Calculated properties

formula, case, functional, remark, E(4+/2+) - E_VBM [eV]
an extra Sn atom in amorphous Ta3N5, mean over cells' lowest sites, r2SCAN+rVV10 on r2SCAN geometries, not checked against measurements; a learned potential made the glass, 1.11